Q: What does optB88-vdW give for Pd3Nb6S16Br2 (P1) (far pair)?
A: The density of electronic states g(E) within roughly 0.4 eV on either side of the Fermi level is 0.229 states/eV per atom.

Q: What does LDA give for a neutral Y monovacancy (next to 1 Bi and 5 Te) in Y4BiTe3 (I4/mmm, no. 139) (40-atom supercell)?
A: The density of electronic states g(E) within roughly 0.4 eV on either side of the Fermi level is 0.500 states/eV per atom.

Q: What does mBEEF give for a (100) film of Mg2Zn2Al (about 13 Å thick (on the ordered crystal's own axes), with Pb for the outermost Mg)?
A: The work function is 4.15 eV.

Task: estimate the PET-OMAD-S (machine-learned potential) result for Se substituting for Te in V3Te (Pm-3n) (1 in 8).
Answer: energy of substitution -0.32 eV